When O vacancy with 2 added H atoms near the amorphous Al₂O₃/amorphous SiO₂ interface (1.2 Å into the a-Al₂O₃ from interface 1) is calculated with TASK (remark: one site in one model; a nearby site is lower; a lower state of another sort isn't counted; the same calculation in HSE06 missed its lab check), the (+2/0) charge transition level above the VBM of amorphous Al₂O₃ is 2.23 eV.